Calculated properties

According to r²SCAN, hexagonal nickel(II) sulfide (-2.4% equibiaxial strain in (0001)) has an electronic density of states near the Fermi level (within about 0.2 eV) of 0.610 states/eV per atom, a Fermi velocity averaged over the Fermi surface of 3.429 10⁵ m/s, an elastic strain energy of 11.56 meV atom⁻¹ and an average of the two in-plane principal stresses (tension taken as positive) of -5.793 GPa.
At the r2SCAN+D3(BJ) level, SiIn (P63mc) shows an electronic density of states near the Fermi level (within about 0.2 eV) of 0.421 states/eV per atom and a Fermi velocity averaged over the Fermi surface of 8.588 10⁵ m/s.
At the GGA-PBE level, tetragonal LaNiSi (#109) (under biaxial strain of -3% in the (001) plane, other dimensions fixed) shows an electronic density of states near the Fermi level (within about 0.2 eV) of 0.709 states/eV per atom.
At the GGA-PBEsol level, FeMnSSe (R3m) (+2.4% biaxial strain in the (10-10) plane) (remark: doubtful) shows an electronic density of states near the Fermi level (within about 0.2 eV) of 0.488 states/eV per atom and a DOS spin polarization near EF of 53.19 %.